DFT results

Q: What does GGA-PBEsol give for Ag3Ru4 (R-3m, #166) ((0001) in-plane biaxial strain of -1%)?
A: The density of states within about 0.2 eV of the Fermi level is 0.979 states/eV per atom, the energy relative to the unstrained cell is 4.571 meV/atom and the mean in-plane stress, positive in tension is -5.112 GPa.

Q: What does BLYP give for HfPdSb (P-62m, #189) ((0001) in-plane biaxial strain of -0.5%)?
A: The density of states within about 0.2 eV of the Fermi level is 0.771 states/eV per atom.

Task: estimate the optPBE-vdW result for Mn3Pt2Pd5 (P4/mmm).
Answer: density of states within about 0.2 eV of the Fermi level 0.722 states/eV per atom, spin polarisation near the Fermi level -1.39 % and largest spin moment on one atom 3.877 μB

Q: What does GGA-PBEsol give for MnPtCo3Ni3 (Amm2, #38) ((010) in-plane biaxial strain of +1.5%)?
A: The density of states within about 0.2 eV of the Fermi level is 1.151 states/eV per atom, the spin polarisation near the Fermi level is -33.23 %, the largest spin moment on one atom is 2.961 μB, the energy relative to the unstrained cell is 2.731 meV/atom and the mean in-plane stress, positive in tension is 2.859 GPa.

Task: estimate the r2SCAN+SOC result for B2 InLa.
Answer: density of states within about 0.2 eV of the Fermi level 0.460 states/eV per atom and mean Fermi velocity 4.090 10⁵ m/s

Task: estimate the GGA-PBEsol result for V3Si4Ge2 (C2, #5).
Answer: density of states within about 0.2 eV of the Fermi level 0.599 states/eV per atom

Task: estimate the MS-B86bl result for NaCl-type CdTe ((110) in-plane biaxial strain of -1.5%).
Answer: density of states within about 0.2 eV of the Fermi level 0.448 states/eV per atom, mean Fermi velocity 5.675 10⁵ m/s, energy relative to the unstrained cell 3.339 meV/atom and mean in-plane stress, positive in tension -1.213 GPa

Task: estimate the r²SCAN result for CoPtAl6 (R3m, #160).
Answer: density of states within about 0.2 eV of the Fermi level 0.471 states/eV per atom, spin polarisation near the Fermi level -23.24 % and largest spin moment on one atom 1.529 μB